{"formula": "substrate-free film with 6 layers of cations cut parallel to (001) from a theta-phase Al2O3 crystal (C2/m)", "case": "indexed on a 11.8 × 2.9 × 5.6 Å cell, 2×1 cell, with 1 × (O added as a peroxide) on each face per 34 Å² cell", "xc": "one-shot HSE06 on r²SCAN+rVV10 orbitals and geometries", "remark": "not checked against measurements; the k-mesh can miss a band edge", "depth of the bulk conduction band minimum below the mean vacuum level of the two faces [eV]": 1.87}
{"formula": "substrate-free ZrO2 film with a thickness of 6 cation layers, cut parallel to the (010) plane of the polar Pca21 crystal", "case": "polar axis along c, 3 H2O adsorbed on each surface per 27 Å² cell", "xc": "one-shot HSE06 on r²SCAN+rVV10 orbitals and geometries", "remark": "not checked against measurements; some molecules are loosely bound and turn easily; sensitive to the arrangement of H; the k-mesh can miss a band edge", "depth of the bulk conduction band minimum below the mean vacuum level of the two faces [eV]": 1.50}
{"formula": "a free-standing (001) film of 6 cation layers cut from monoclinic (P21/c) Hf0.5Zr0.5O2", "case": "Hf and Zr in alternate planes, with 1 × (3 O replaced by 2 N) on each face per 27 Å² cell", "xc": "HSE06 on r²SCAN+rVV10 geometries", "remark": "not checked against measurements; the k-mesh can miss a band edge", "bulk-based electron affinity of the surface with the higher vacuum level [eV]": 3.35, "depth of the bulk conduction band minimum below vacuum on the lower-vacuum-level side [eV]": 3.25}
{"formula": "(100) slab in vacuum with 9 cation layers cleaved from bulk rock-salt MgO (space group Fm-3m)", "case": "pristine surface", "xc": "r²SCAN+rVV10", "remark": "not checked against measurements; the k-mesh can miss a band edge", "depth of the bulk conduction band minimum below the mean vacuum level of the two faces [eV]": -0.27}
{"formula": "nonpolar o-phase (Pbcn) HfO2 (010) film with 5 layers of metal ions and vacuum on both sides", "case": "4.9 x 5.7 x 5.2 Å reference cell for hkl, uncovered surfaces", "xc": "one-shot HSE06 on r²SCAN+rVV10 orbitals and geometries", "remark": "not checked against measurements; the k-mesh can miss a band edge", "depth of the bulk conduction band minimum below the mean vacuum level of the two faces [eV]": 1.98}
{"formula": "a free-standing (001) film of 3 cation layers cut from anatase (I41/amd) TiO2", "case": "bare", "xc": "one-shot HSE06 on r²SCAN+rVV10 orbitals and geometries", "remark": "not checked against measurements; one-shot gaps come out too wide in this compound; the k-mesh can miss a band edge", "depth of the bulk conduction band minimum below the mean vacuum level of the two faces [eV]": 3.92}
{"formula": "unsupported 5-cation-layer slab model of the (111) surface of cubic fluorite CeO2 (Fm-3m)", "case": "with 3 adsorbed H2O per face in a 51 Å² surface unit cell", "xc": "r²SCAN+rVV10", "remark": "not checked against measurements; sensitive to the arrangement of H; the k-mesh can miss a band edge", "bulk-based electron affinity of the surface with the higher vacuum level [eV]": 4.44, "depth of the bulk conduction band minimum below vacuum on the lower-vacuum-level side [eV]": 4.02}